Calculated properties

formula; space group; method; result
Zn4Pb3Se7; Cm; r2SCAN; volume 28.5 Å³ per atom
Li2CdGeS4; I-42m; PBEsol; lowest optical phonon at the zone centre (negative if imaginary) 77.20 cm⁻¹